DFT results

Experimentally, Ag (Fm-3m) has a mean surface energy of 1.13 J/m². The (0001) surface of hcp Ag (P63/mmc) (4.7 Å film) was studied in DFT-r2SCAN, where its surface energy equals 0.88 J/m².
a (100)-oriented TaV surface (Cmmm) (t_film = 8.0 Å) was studied in DFT (LDA) (remark: doubtful: it includes the strain energy of another functional's geometry), where its surface energy equals 2.69 J/m².
a (11-20)-oriented Al3GaO6 surface (R-3) (t_film = 4.8 Å) was studied in DFT-PBEsol, where its surface energy equals 1.42 J/m².
The (110) surface of rock-salt BaTe (Fm-3m) (9.8 Å film) was studied in DFT-PBEsol, where its surface energy equals 0.54 J/m².
Within DFT-PBEsol, a (101)-oriented AuPt surface (P4/mmm) (t_film = 9.1 Å) is found to have a surface energy of 1.61 J/m².
The (10-11) surface of As3P (R-3m) (21.7 Å film) was studied in SCAN (remark: doubtful: it includes the strain energy of another functional's geometry), where its surface energy equals 0.34 J/m².
Within DFT-PBE, a (010)-oriented AlAs2Ga2P surface (Imm2) (t_film = 12.0 Å) is found to have a surface energy of 0.55 J/m².
Within EAM (force field), a (001)-oriented AlNi surface (Pmmn) (t_film = 10.2 Å) is found to have a surface energy of 1.70 J/m².